DFT results

the gas-phase abstraction Sc(Me-amd)3 + H → Sc(CH3NC(CH3)NCH2)(Me-amd)2 + H2, Me-amd: N,N'-dimethylacetamidinate; ωB97X-D3(BJ); C-H distance (reacting bond in the first reactant) 1.11 Å; C-H Mayer bond order (reacting bond in the first reactant) 0.95; Hirshfeld charge on the Sc in the first reactant 0.50 e; Hirshfeld charge on the C at the reaction site in the first reactant -0.06 e
solid Cd(diglyme)(hfac)2, molecular crystal, space group P-1, Z = 4 in the primitive cell; r2SCAN-D4//rev-vdW-DF2 (remark: the same calculation in rev-vdW-DF2 missed its lab check on differences between like compounds); static sublimation energy (no vibrations) 132.7 kJ/mol; sublimation enthalpy at 298 K 126.6 kJ/mol; D4 dispersion part of the static sublimation energy 75.9 kJ/mol
calcium fluoride in Fm-3m, V_F, μ_tot(q = 0) = 1 μB, μ_tot(q = -1) = 0 μB; HISS (remark: such values missed their lab check); relaxation energy (charge 0, from the geometry of charge -1) 1.33 eV; Huang Rhys factor (charge 0, from the geometry of charge -1) 30; effective phonon energy (charge 0, along the 0/-1 configuration coordinate) 37 meV; relaxation energy (charge -1, from the geometry of charge 0) 1.25 eV; Huang Rhys factor (charge -1, from the geometry of charge 0) 28; effective phonon energy (charge -1, along the 0/-1 configuration coordinate) 37 meV
O-doped Si (Fd-3m, 3.9×10²⁰ cm⁻³, 0.781 at.% substitutional O), periodic neutral dopants on C2v sites, pristine r2SCAN cell, no SOC; TASK on r2SCAN geometries (remark: not checked against measurements); shift of the valence band edge on doping (aligned at the host's cores) -0.042 eV; spectral weight kept by the valence band edge 90 %; share of the valence band edge on O 0.6 %; shift of the conduction band edge on doping (aligned at the host's cores) 0.003 eV; spectral weight kept by the conduction band edge 93 %; share of the conduction band edge on O 0.6 %
wurtzite AlN in P63mc, Ga on Al's site next to Y on Al's site, charge +1, spin 1/2, about C1 symmetry, nucleus: Al with 4 N at 1.85 to 1.95 Å, 1.95 Å from the atom with the most spin; DD-PBE0 on HSE06 geometries; quadrupole coupling eQVzz/h of ²⁷Al 11.1 MHz; net spin on the atom (in its Voronoi cell) -0.002 electrons
cubic diamond (carbon), substitutional vanadium, S = 1 center with charge -1, pseudo-Td symmetry; HSE; net spin on all the C atoms 0.31 electrons; net spin on all the V atoms 1.69 electrons
rock salt Al0.75Sc0.25N with P on 2.08% of the anion sites, fully relaxed Al36Sc12PN47 supercell, one special quasi-random structure; HSE06 on r2SCAN+rVV10 geometries (remark: this method missed its lab check); calculated band gap (counting any defect levels) 2.72 eV
iridium oxide in P42/mnm, I_i migration; PBEsol on rescaled r2SCAN geometries (remark: not checked against measurements; the small cell strains the interstitial, raising its energy; in at least one functional the barrier is too small to resolve; reaching this path from the most stable site may cost more); migration barrier for diffusion in three dimensions (without zero-point energy) 1.20 eV; migration barrier for diffusion in three dimensions (with zero-point energy from r2SCAN) 1.18 eV
gallium nitride, V_N–Sc_Ga pair, charge +2, spin 1/2, about Cs symmetry, nucleus: Ga with 4 N at 1.92 to 2.00 Å, 6.04 Å from the atom with the most spin, mean of 2 alike; r2SCAN on HSE06 geometries; quadrupole coupling eQVzz/h of ⁶⁹Ga 17.8 MHz; net spin on the atom (in its Voronoi cell) 0.003 electrons
zinc-blende CdTe in F-43m, In on Cd's site next to a vacancy of Cd, charge -1; r²SCAN; Bader charge of Te (one atom 1.4 Å from the defect's centre) -0.50 e; Bader charge of Te (mean over 2 atoms 3.4 Å from the defect's centre) -0.52 e; Bader charge of Te (mean over 2 atoms 3.7 Å from the defect's centre) -0.61 e; Bader charge of Cd (mean over 2 atoms 3.9 Å from the defect's centre) 0.59 e; Bader charge of Cd (mean over 2 atoms 4.0 Å from the defect's centre) 0.58 e; Bader charge of Te (one atom 4.6 Å from the defect's centre) -0.53 e
dissociation of adsorbed Rh(hfac)(CO)2 into adsorbed Rh(hfac)(CO) and adsorbed CO on Rh(211) carrying 5.6 preadsorbed O atoms per nm², 1.78 nm² cell, hfac: hexafluoroacetylacetonate; harmonic transition-state theory on r2SCAN+rVV10//rev-vdW-DF2 (remark: the same calculation in rev-vdW-DF2 missed its lab check on clean surfaces' barriers; the slab's lower magnetic state isn't used; may be too fast, as any rise to the separated fragments isn't counted); log10 of the forward rate constant in s⁻¹ (200 °C) 11.0; log10 of the forward rate constant in s⁻¹ (300 °C) 11.3; log10 of the forward rate constant in s⁻¹ (400 °C) 11.6; log10 of the reaction probability per collision from the gas (300 °C, if the layer doesn't block it) 0.0
rhombohedral barium titanate, Mn_Ti; r²SCAN (remark: this charge state isn't settled); Bader charge of the Mn atom (defect charge +3) 2.07 e